Task: estimate the transition-state theory on rev-vdW-DF2//r2SCAN+rVV10 result for the reaction SiH2Cl2(g) → SiH2Cl* + Cl* (dissociative adsorption) at the two atoms of one dimer (bare Ge and bare Ge) on H-precovered Si0.75Ge0.25(001)-(2×1), reaction site excepted, under −1.0% epitaxial strain to match Si (lateral cell area of 2.36 nm²) (remark: r2SCAN+rVV10 missed its lab check on barriers; one random arrangement of the alloy).
Answer: lg(r/s⁻¹) per free surface site, gas → TS, 1 Torr, 400 °C 0.4, lg(r/s⁻¹) per free surface site, gas → TS, 1 Torr, 600 °C 0.7, lg(r/s⁻¹) per free surface site, gas → TS, 1 Torr, 800 °C 0.9, lg(r/s⁻¹) per free surface site, gas → TS, 1 Torr, 1000 °C 1.1, log10 k_ads→TS (k in s⁻¹) at 400 °C 8.7 and log10 k_ads→TS (k in s⁻¹) at 600 °C 9.4

Task: estimate the harmonic transition-state theory on RPBE//rev-vdW-DF2 result for the reaction TiCpCl3* → TiCpCl2* + Cl* on Al-terminated Al3Ti(110).
Answer: log10 kf(200 °C) in s⁻¹ 5.9, log10 kf(300 °C) in s⁻¹ 7.0, log10 kf(400 °C) in s⁻¹ 7.8, log10 of the reverse reaction rate per site in s⁻¹ at unit coverages and 300 °C 4.0 and log10 of the reaction probability per gas-surface collision at 300 °C -9.3

Task: estimate the r2SCAN with semicore states result for an O atom (bonded to 1 In, 1 Ga and 1 Zn at 1.86 to 2.09 Å) in amorphous InGaZnO4 quenched at 270 K/ps (pristine, quenched model 2) (remark: such values missed their lab check; a learned potential made the glass).
Answer: ¹⁷O C_Q 5.11 MHz

Q: What does PBEsol + Landauer transport give for the symmetric tilt boundary on the (11-21) plane of hcp hafnium, rotation axis [1-100] (remark: the same calculation in r2SCAN missed its lab check)?
A: The RA product is 1.55 fΩ m², the electron reflection coefficient R (mean) is 45.1 % and the Landauer conductance divided by cross-sectional area is 0.2909 ×10¹⁵ S/m².